Simulation summary

When the HgMg2S4Zn(102) surface [I-42m] (outermost layer HgMg2S4Zn, subsurface HgMg2S4Zn) is calculated with r2SCAN, the surface formation energy is 0.53 J m-2.
When the O4PdS(110) surface [C2/c] (outermost layer half a layer of Pd, subsurface 2 O) is calculated with r2SCAN, the surface formation energy is 0.40 J m-2.
We ran r2SCAN on the Al3Ca2Pd(0001) surface [P63/mmc] (outermost layer half a layer of Pd, subsurface Ca) and found that its surface formation energy is 1.18 J m-2.
We ran r2SCAN on the (001) surface of BaZn(CN2)2 [Pbca] (ending in N over C) and found that its surface formation energy is 0.81 J m-2.
We ran r2SCAN on the B2Ba3O6(01-12) surface [R-3c] (outermost layer O, subsurface Ba) and found that its surface formation energy is 0.59 J m-2.
We ran r2SCAN on the Al5Rh2(0001) surface [P63/mmc] (outermost layer half a layer of Al, subsurface 3 Al) and found that its surface formation energy is 1.47 J m-2.
When the (110) surface of cubic K2PtBr6 [Fm-3m] (ending in 2 Br over K2PtBr2) is calculated with r²SCAN+rVV10, the surface formation energy is 0.21 J m-2.
We ran r²SCAN+U on the cubic Cl3MnRb(100) surface (outermost layer half a layer of RbCl, subsurface MnCl2) and found that its surface formation energy is 0.35 J m-2.
When the CdHg2(110) surface [I4/mmm] (outermost layer CdHg2, subsurface CdHg2) is calculated with r2SCAN, the surface formation energy is 0.29 J m-2.
When the Zr(C2O4)(OH)2(10-1) surface [C2/c] (outermost layer O, subsurface H) is calculated with r2SCAN, the surface formation energy is 0.46 J m-2.
When the AlC2Cr2Ti(10-10) surface [P63/mmc] (outermost layer 0.5 Al (out of TiAl), subsurface Cr (out of CrC), C (out of CrC), TiAl0.5 (out of TiAl) and CrC) is calculated with r2SCAN, the surface formation energy is 2.00 J m-2.
When the H6OsSr2(111) surface [Fm-3m] (outermost layer Sr, subsurface 3 H) is calculated with r2SCAN, the surface formation energy is 0.55 J m-2.